Calculated properties

According to DFT (r2SCAN), Ni3Cu2Zn3 [Immm] (-3% biaxial strain in the (001) plane) has a lattice constant a of 2.690 Å, a lattice constant b of 3.956 Å, a lattice constant c of 16.76 Å, a density of 9.297 g/cm³, a mean distance to the nearest neighbour of 2.393 Å and a shortest distance from Ni to its first shell of neighbours of 2.392 Å.